According to r2SCAN on r2SCAN+rVV10 geometries, a surface Pt atom (bonded to 9 Pt, and to C and Ni of the adsorbate; 0.2 Å above the adsorbate-free surface's top heavy atom; one of 2 alike) beside the adsorbed product of the step Ni(CO)4 → Ni(CO)3* + CO* on bare Pt(111) (coverage 0.94 per nm²) (remark: the program warned about the relaxation's electronic state; the product may have lower forms) has a net Bader charge of the platinum atom in the ground state of 0.01 e and a Bader charge of Pt with the core hole (hole charge included) of 0.06 e.